DFT results

| Crystal | System | Theory | Remark | A_iso(¹⁷⁷Hf) [MHz] | Axial part (A∥ − A_iso)/2 of the ¹⁷⁷Hf hyperfine tensor [MHz] |
|---|---|---|---|---|---|
| ferroelectric orthorhombic hafnium oxide | lanthanum on the hafnium site, charge 0, spin 1/2, about C1 symmetry, nucleus: Hf with 7 O at 2.04 to 2.25 Å, 3.13 Å from the atom with the most spin | HSE | a lower, rearranged state exists; the electron may be partly the host's own; the isotropic part lacks core polarization | -6.74 | -0.30 |